Computed values

When NiPdPtCo$_3$ (space group Pmm2) is calculated with revPBE, the calculated E$_g$ is 0.0 eV.
We ran DFT (LDA) on alpha-Bi$_2$SeO$_5$ (space group Aem2) ((100) plane strained biaxially by -4.5%, remaining dimensions unchanged) and found that its calculated E$_g$ is 2.5 eV.
When Sc$_3$InN$_4$ (space group Pmm2) (under biaxial strain of +3% in the (001) plane) is calculated with DFT-HSE06, the calculated E$_g$ is 2.3 eV.
When AlGaLi$_2$O$_4$ (space group C2/m) (under biaxial strain of +1% in the (001) plane) is calculated with DFT-PBE, the calculated E$_g$ is 4.5 eV.
When Zn<sub>2</sub>HfSnO<sub>6</sub> (space group R3, rhombohedral) (-2.4% equibiaxial strain in (11-20)) is calculated with DFT (LDA), the calculated E$_g$ is 2.8 eV.
When Mo$_2$SeTe$_3$ (space group P3m1) ((0001) plane strained biaxially by -2.25%, remaining dimensions unchanged) is calculated with HSE06@PBE, the calculated E$_g$ is 0.9 eV.
When a sheet of MoTiS2Te2 is calculated with DFT-PBEsol, the calculated E$_g$ is 0.0 eV.
We ran GW (G0W0 from PBEsol) on AlAuSe$_2$ (space group Pmn2$_1$) (ε_[100] = +2.4%, uniaxial) (remark: doubtful: the k-points may have missed a band edge, or a crossing of bands) and found that its calculated E$_g$ is 1.0 eV.